DFT results

Crystal  Theory  Remark  Electron barrier height [eV]  Hole barrier height [eV]
6H-SiC (0001) covered by FeB4  r²SCAN with HSE06 band edges  this method failed its lab check  0.19  2.72
P-6m2 NbN(10-10) on R-3m CuAlO2(01-12)  r²SCAN+rVV10 with HSE06 band edges  this method failed a lab check: a barrier's change between two metals on one substrate  2.53  0.96
ErGa2 on ZnO(10-10)  r²SCAN with HSE06 band edges  this method failed its lab check; 4f levels left out  -0.28  2.78
WP2 on InAlP2(110)  r²SCAN with HSE06 band edges  this method failed its lab check  1.20  1.03